Simulation summary

| formula | symmetry | method | modulus of rigidity (G) [GPa] | Young's modulus [GPa] |
|---|---|---|---|---|
| RbMoSbO6 | Ima2 | DFT (r2SCAN) | 57 | 141 |